Computed values

r2SCAN+SOC predicts that Mg2Sb2Se3SI2 [Cm] has a mixing energy relative to MgSbSe2I and MgSbS2I in the C2/m structure of 0.177 meV/atom.